HF-induced splitting of Si(OH)F2-OSiH3 (SiO2 model cluster) at its Si–O bond with H3O⁺ as co-reactant under aqueous conditions, 3 extra explicit H2O, [preassociated etchant] = 1 M, associative mechanism by ωB97M-V/SMD//B3LYP-D4 (remark: this method missed its lab check) → ΔG of the product complex vs. separated reactants (25 °C) 25.5 kJ mol⁻¹
In-Ga-Zn oxide (amorphous, 5:1:6 metal atomic ratio), O atom (bonded to 2 In and 2 Zn; 3.18 Å from the defect) at an O vacancy holding one H (charge -1; as H on metal; the missing O was bonded to 2 In and 2 Zn; nearest metals Zn at 1.9 Å, In at 2.1 Å, In at 2.1 Å, Zn at 2.5 Å and In at 3.2 Å) by LAK on r2SCAN geometries (remark: such values missed their lab check; a learned potential made the glass; it may ionize in a larger cell; metals trap two of the electrons, and in HSE06 such forms are almost never as stable as charge +1) → nuclear quadrupole coupling constant C_Q of ¹⁷O 2.83 MHz
clean Si(100)-p(2×2) with buckled dimers, reaction GeH4 → GeH3* + H*, supercell area of 1.18 nm² by rev-vdW-DF2//r2SCAN+rVV10 (remark: not checked against measurements) → reaction energy with the products still adsorbed, referenced to the separated reactants -2.14 eV
gaseous isoprene, name: 2-methyl-1,3-butadiene by ωB97M-V//ωB97X-D3(BJ) → energy change of the cation on relaxation from the neutral geometry -0.17 eV
the Σ65 (740)[001] symmetric tilt grain boundary in fcc Rh by RPBE (remark: the same calculation in r2SCAN missed its lab check) → σGB (grain boundary energy) 1.434 J m-2
cubic Y2O3 (No. 206), Sb-on-Y substitution, charge state -2, at the Y site coordinated by 6 O at 2.25–2.33 Å by r²SCAN → O Bader charge (mean of 2 atoms, 2.1 Å from defect centre) -1.41 e, Bader atomic charge at a single O site (distance to defect centre: 2.5 Å) -1.42 e, Bader atomic charge at a single O site (distance to defect centre: 2.8 Å) -1.44 e, Bader atomic charge at a single O site (distance to defect centre: 3.1 Å) -1.44 e, Bader atomic charge at a single Y site (distance to defect centre: 3.3 Å) 2.16 e, Y Bader charge (mean of 2 atoms, 3.4 Å from defect centre) 2.17 e
RhSi (No. 198), off-center O_Si by PBEsol (remark: not checked against measurements) → relative formation energy of O (most stable site = 0) under extreme Rh-rich conditions, at which a native defect forms at no energy cost 0.00 eV, relative formation energy of O (most stable site = 0) under extreme Si-rich conditions, at which a native defect forms at no energy cost 3.25 eV, defect formation energy relative to the lowest-energy O site, with chemical potentials halfway between their extremes 0.93 eV
amorphous In2O3, O atom (bonded to 4 In at 2.09 to 2.34 Å), defect-free, quenched sample 1 by HSE06 on r2SCAN geometries (remark: such values missed their lab check; a learned potential made the glass) → nuclear quadrupole coupling constant C_Q of ¹⁷O 1.72 MHz